Computed values

## ruthenium monoaluminide (space group Pm3̄m), freestanding 0.63-nm-thick (110)-oriented thin film, 3 layers of atoms, upper face decorated with ordered hydrogen adatoms at an areal density of 7.9 nm⁻²
r2SCAN meta-GGA results
remark: magnetic here, unlike the bulk, perhaps spuriously
height of H above the film's highest atom: 0.98 Å
shortest distance from adsorbed H to Ru: 1.82 Å
shortest distance from adsorbed H to Al: 2.05 Å